Simulation summary

Q: What does r2SCAN+D3(BJ) give for YMg2SbO6 in R3, no. 146?
A: The calculated band gap is 4.30 eV.

Task: estimate the hybrid DFT (HSE06) result for the Mg-Ti-Mo compound MgTi2Mo in P4/mmm, no. 123.
Answer: calculated band gap 0.00 eV

Q: What does rSCAN give for the rubidium sodium hydride RbNa2H3 in Immm, no. 71 (+1.5% strain along the [001] axis, no transverse cell relaxation)?
A: The calculated band gap is 3.47 eV.

Task: estimate the hybrid DFT (HSE06) result for SrCaSeTe in R3m, no. 160.
Answer: calculated band gap 2.47 eV

Q: What does hybrid DFT (HSE06) give for BeCN2 in I-4m2, no. 119?
A: The calculated band gap is 5.00 eV.

Task: estimate the DD-RSH-CAM result for YFI2 in P63/mmc (-3% biaxial strain in the (11-20) plane).
Answer: calculated band gap 4.23 eV

Q: What does hybrid DFT (HSE06) give for GaAlAsSb in P3m1, no. 156?
A: The calculated band gap is 0.90 eV.

Task: estimate the r2SCAN0 result for CaSnTe2 in P4/mmm (-1.5% biaxial strain in the (001) plane) (remark: doubtful).
Answer: calculated band gap 1.14 eV

Q: What does hybrid DFT (HSE06) give for Ni5SbTe2 in I4/mmm?
A: The calculated band gap is 0.00 eV.

Q: What does hybrid DFT (HSE06) give for Pb3SnSeTe3 in P4/mmm, no. 123?
A: The calculated band gap is 0.16 eV.

Task: estimate the DD-r2SCANH result for RbHI2 in C2/c, no. 15.
Answer: calculated band gap 6.18 eV

Q: What does HISS give for the Ta-W-Mo compound TaW2Mo in Immm, no. 71 (under 16 GPa)?
A: The calculated band gap is 0.00 eV.

Q: What does vdW-DF-C09 give for SrLaAg2Ga2 in P-3m1 (-1.2% uniaxial strain along [11-20]) (remark: doubtful: it relaxed to a cell whose proportions differ from the given one's by over 8%)?
A: The calculated band gap is 0.00 eV.

Task: estimate the BLYP result for Cs2La2SSe3 in P3m1, no. 156 ((0001)-plane biaxial strain: +0.75%).
Answer: calculated band gap 2.39 eV

Task: estimate the hybrid DFT (HSE06) result for LaMn2GeSi in I4mm, no. 107.
Answer: calculated band gap 0.00 eV

Q: What does PBEsol+DMFT give for the strontium chromium carbide SrCr2C2 in I4/mmm, no. 139 ((001)-plane biaxial strain: -1%)?
A: The calculated band gap is 0.00 eV.

Task: estimate the SCAN result for the Hf-V-Mn compound Hf2V3Mn in R-3m, no. 166.
Answer: calculated band gap 0.00 eV

Task: estimate the PBEsol+U result for V2MoO8 in Cmm2 (+1% biaxial strain in the (001) plane).
Answer: calculated band gap 1.18 eV

Q: What does hybrid DFT (HSE06) give for the Al-Au compound AlAu in P-6m2, no. 187 ((1+1) SL)?
A: The calculated band gap is 0.00 eV.
When AlAu (monoclinic B31, P21/m) is measured, the band gap is 0 eV (metallic, no gap).

Q: What does r2SCAN+SOC give for TiMoSi2C4 in P3m1, no. 156?
A: The calculated band gap is 0.00 eV.

Q: What does r2SCAN+D3(BJ) give for RbLuTe2 in R-3m?
A: The calculated band gap is 1.74 eV.

Task: estimate the sX-LDA result for the Sr-Mg-La compound SrMg3La2 in P4/mmm, no. 123.
Answer: calculated band gap 0.00 eV

Task: estimate the DD-r2SCANH result for Ag2ScBSe4 in I-4.
Answer: calculated band gap 2.50 eV

Q: What does r2SCAN-L give for ZrAuAg2 in I-4m2?
A: The calculated band gap is 0.00 eV.